[PBEsol] (101) surface of α-cristobalite SiO2 with 4.9 Q³ silanols/nm², band of the C-C stretch of CH3 bonded to C (mixed with the antisymmetric N-C stretch of CH2 bonded to C and N; rock of CH3 bonded to C; one mode per cell) at the reacting site after the step O-SiMe3* + SiH2(NEt2)2 → O-SiH2(NEt2)* + SiMe3(NEt2) (earlier: SiMe3(NMe2) binds at O-H and loses NMe2 as HNMe2), 1.6 nm² cell (remark: such values missed their lab check in r2SCAN+rVV10; the product may have lower forms): harmonic wavenumber = 1052 cm-1